{"compound": "barium aluminum oxide BaAl2O4", "space_group": "P6_322, #182", "method": "DD-RSH-CAM with spin-orbit coupling", "calculated minimum direct energy gap less the fundamental gap with the dielectric-dependent range-separated hybrid DD-RSH-CAM [eV]": 0.15}
{"compound": "scandium indium sulfide ScInS2", "space_group": "P6_3/mmc, #194", "method": "DD-RSH-CAM with spin-orbit coupling", "calculated minimum direct energy gap less the fundamental gap with the dielectric-dependent range-separated hybrid DD-RSH-CAM [eV]": 1.27}
{"compound": "PtSi3P2", "space_group": "P1, #1", "method": "DD-RSH-CAM with spin-orbit coupling", "calculated minimum direct energy gap less the fundamental gap with the dielectric-dependent range-separated hybrid DD-RSH-CAM [eV]": 0.69}
{"compound": "strontium aluminum oxide SrAl2O4", "space_group": "C2, #5", "method": "DD-RSH-CAM with spin-orbit coupling", "calculated minimum direct energy gap less the fundamental gap with the dielectric-dependent range-separated hybrid DD-RSH-CAM [eV]": 0.15}
{"compound": "YScO2(O2)", "space_group": "Cm", "method": "DD-RSH-CAM with spin-orbit coupling", "calculated minimum direct energy gap less the fundamental gap with the dielectric-dependent range-separated hybrid DD-RSH-CAM [eV]": 0.20}
{"compound": "AgBSe2", "space_group": "I-42d", "method": "DD-RSH-CAM with spin-orbit coupling", "calculated minimum direct energy gap less the fundamental gap with the dielectric-dependent range-separated hybrid DD-RSH-CAM [eV]": 0.01}
{"compound": "In2Te2Se", "space_group": "Cc, #9", "method": "DD-RSH-CAM with spin-orbit coupling", "calculated minimum direct energy gap less the fundamental gap with the dielectric-dependent range-separated hybrid DD-RSH-CAM [eV]": 0.00}
{"compound": "magnesium mercury tin phosphide MgHgSn2P4", "space_group": "I-4, #82", "method": "DD-RSH-CAM with spin-orbit coupling", "calculated minimum direct energy gap less the fundamental gap with the dielectric-dependent range-separated hybrid DD-RSH-CAM [eV]": 0.00}